Computed values

formula, space group, method, E_above_hull [meV atom⁻¹], mass density [g/cm³]
potassium cerium niobium oxide (K3CeNb2O8), P-3m1, r2SCAN+U, 44, 3.66